When Mg3ZnSi2O8 [R-3m] is calculated with rigid-ion Morse (force field) (remark: without LO-TO splitting), the highest-frequency Γ mode without LO–TO splitting is 883 cm⁻¹.

When monoclinic Tl2Li2NaBr5 [Cm, #8] is calculated with r²SCAN, the calculated density is 4.849 g cm⁻³, the average nearest-neighbor distance ⟨d_NN⟩ is 2.765 Å, the lattice parameter a is 14.94 Å, the unit-cell parameter b is 4.247 Å, the lattice parameter c is 10.83 Å and the conventional-cell β is 122.6 deg.

When tetragonal HgSiN2 [I-42d, #122] is calculated with r²SCAN, the elastic constant C33 is 247.8 GPa, the elastic constant C44 is 120.8 GPa, the Voigt-Reuss-Hill Poisson ratio ν_VRH is 0.301, the longitudinal wave velocity of the polycrystalline aggregate is 5.903 km s⁻¹, the v_t (polycrystal) is 3.149 km s⁻¹ and the Θ_D (elastic) is 454.7 K.

When trigonal HfSi4C5 [P3m1, #156] is calculated with optB88-vdW, the m_e* is 0.88 m0.

When monoclinic ZnAg2Au [C2/m, #12] is calculated with SOGGA, the atomic volume is 15.8 Å³/atom.

We ran PET-OMAD-S (machine-learned potential) on Ga4P3As [R3m] and found that its κ_l,avg (300 K) is 32.88 W/m·K, its κ_L perpendicular to c at 300 K is 37.38 W/m·K and its mean phonon thermal conductivity κ_ph at 300 K, excluding phonon-isotope scattering is 34.07 W/m·K.

We ran r²SCAN+rVV10 on tetragonal AgTiHf2 [P4/mmm, #123] and found that its near-Fermi-level density of states (DOS, window half-width ≈ 0.2 eV) is 0.836 states/eV per atom and its average electron speed at the Fermi level is 2.713 10⁵ m/s.

When rhombohedral Sn2Au [R-3m, #166] (shear strain of +0.75% between the [11-20] and [0001] directions) is calculated with rVV10, the near-Fermi-level density of states (DOS, window half-width ≈ 0.2 eV) is 0.507 states/eV per atom and the average electron speed at the Fermi level is 9.381 10⁵ m/s.

We ran PBEsol on trigonal PbK2Se2 [P-3m1, #164] (remark: without LO-TO splitting) and found that its highest-frequency Γ mode without LO–TO splitting is 166 cm⁻¹.

When tetragonal Ag2BaSiS4 [I-42m, #121] is calculated with HSE06, the calculated band gap is 2.04 eV. In experiments on Ag2BaSiS4 (I-42m), the band gap is 2.2 eV (tetragonal).

We ran LDA (VWN)+SOC on trigonal AlY3Mg2 [P-3m1, #164] and found that its near-Fermi-level density of states (DOS, window half-width ≈ 0.2 eV) is 1.026 states/eV per atom.

We ran PET-MAD-S 1.6 (machine-learned potential) on chalcopyrite copper indium sulfide ((100) biaxial strain, ε = -2%) and found that its strain energy is 3.054 meV/atom and its average in-plane stress (σ_xx + σ_yy)/2 (tensile > 0) is -1.221 GPa.

We ran r²SCAN+D3(BJ) on tetragonal ordered Nb2Te0.75Se0.25 [I4mm, #107] and found that its calculated density is 7.976 g cm⁻³, its average nearest-neighbor distance ⟨d_NN⟩ is 2.796 Å, its lattice parameter a is 4.872 Å, its lattice parameter c is 21.14 Å, its average nearest-neighbor distance around Se (CN = 5) is 2.693 Å and its average nearest-neighbor distance around Te (CN = 5) is 2.883 Å.

We ran PET-OMat-S (machine-learned potential) on TaPd6In [P4/mmm] and found that its frequency of the lowest Γ-point optical mode (negative values denote imaginary frequencies) is 91.03 cm⁻¹.

When cubic CoAgP [F-43m, #216] is calculated with r²SCAN (remark: without LO-TO splitting), the highest-frequency Γ mode without LO–TO splitting is 267 cm⁻¹.

We ran PBEsol on AgInTe2 [I-42m] (+0.5% biaxial strain in the (110) plane) (remark: doubtful) and found that its one-third of the trace of the high-frequency dielectric tensor is 9.550 and its directionally averaged long-wavelength refractive index is 3.090. In experiments on unstrained AgInTe2 (I-42d), the electronic permittivity is 6.48 (300 K, E perpendicular to [111]). In experiments on unstrained AgInTe2 (chalcopyrite, I-42d), the refractive index is 3.4.